Tersoff (force field) gives ordered Ge$_{0.125}$Si$_{0.875}$ (Amm2) (under biaxial strain of -0.5% in the (100) plane) a cell volume per atom of 20.2 Å³/atom.
SevenNet-0 (machine-learned potential) gives BeCdO$_2$ (P3m1) a cell volume per atom of 11.4 Å³/atom.
PET-OMat-S+D3(BJ) (machine-learned potential) predicts that CuPt-ordered In$_{0.5}$Ga$_{0.5}$P (under biaxial strain of -1.2% in the (10$\bar{1}$0) plane) has a cell volume per atom of 22.5 Å³/atom.
SevenNet-l3i5 (machine-learned potential) predicts that In$_2$CO (R3m) has a cell volume per atom of 17.0 Å³/atom.